{"formula": "orthorhombic KGaSe3", "sg": "Cmc21", "xc": "PET-OMAD-S (machine-learned potential)", "ΔEf [eV atom⁻¹]": -0.5}
{"formula": "monoclinic La2AuZnAg2", "sg": "Cm", "xc": "HSE06", "ΔEf [eV atom⁻¹]": -0.5}
{"formula": "tetragonal TiPtPd", "sg": "P4/nmm", "xc": "HSE06", "ΔEf [eV atom⁻¹]": -0.9}
{"formula": "Ga3Al3Sb4As2", "sg": "P3m1", "xc": "PBEsol", "ΔEf [eV atom⁻¹]": -0.2}
{"formula": "tetragonal BeCu2SnTe4", "sg": "I-4", "xc": "PBEsol+D3(BJ)", "ΔEf [eV atom⁻¹]": -0.1}
{"formula": "tetragonal TmAgSe2", "sg": "P-421m", "xc": "PBEsol", "ΔEf [eV atom⁻¹]": -1.1}
{"formula": "rhombohedral ordered AlP0.6As0.4", "sg": "R3m", "xc": "rSCAN", "remark": "doubtful: it includes the strain energy of another functional's geometry", "ΔEf [eV atom⁻¹]": -0.7}
{"formula": "Hf3MoC2Si2", "sg": "P3m1", "xc": "PET-OMat-S (machine-learned potential)", "ΔEf [eV atom⁻¹]": -0.7}
{"formula": "orthorhombic Ti2ZrC3", "sg": "Immm", "xc": "r2SCAN+SOC", "ΔEf [eV atom⁻¹]": -1.0}
{"formula": "tetragonal Al2CO", "sg": "P-4m2", "xc": "PBEsol", "ΔEf [eV atom⁻¹]": -1.3}
{"formula": "tetragonal LaYIr2B2N2", "sg": "P4mm", "xc": "PET-OMat-S (machine-learned potential)", "ΔEf [eV atom⁻¹]": -1.2}
{"formula": "tetragonal In2AlGaSe4", "sg": "I-42m", "xc": "LDA", "remark": "doubtful: it includes the strain energy of another functional's geometry", "ΔEf [eV atom⁻¹]": -0.6}
{"formula": "orthorhombic La2TaNb3Au4", "sg": "C222", "xc": "PBEsol", "ΔEf [eV atom⁻¹]": -0.1}
{"formula": "trigonal Al3BN2P2", "sg": "P3m1", "xc": "r2SCAN", "ΔEf [eV atom⁻¹]": -0.8}
{"formula": "orthorhombic V2ReCuAs2", "sg": "Imma", "xc": "optPBE-vdW", "ΔEf [eV atom⁻¹]": -0.1}
{"formula": "hexagonal Cr3SnGe2", "sg": "P6/mmm", "xc": "r2SCAN", "ΔEf [eV atom⁻¹]": 0.2}